We ran r²SCAN molecular dynamics on the recoil ejection of OH from the surface of hydroxylated monoclinic ZrO2(-111), with 4.5 bridging OH per nm² (OH launched as a whole with 6.595 eV along the outward normal, its O having 2 bonds to surface Zr and lying 0.39 Å below the outermost atom, 1.33 nm² surface cell, T = 0 K, single trajectory) (remark: the fragment may still share charge with the slab where its flight was stopped) and found that its maximum retarding force on the recoiling OH fragment is 2.64 eV/Å, its OH height relative to its initial position at maximum force is 0.89 Å, its polar angle of the OH flight direction upon escape from the surface is 11 degrees, its lateral center-of-mass kinetic energy of OH upon detachment from the surface is 0.06 eV, its E_kin (rot. + vib.) of the outgoing OH as it escapes the surface is 0.01 eV and its E_kin of the slab at the instant the ejected OH clears the surface is 0.45 eV.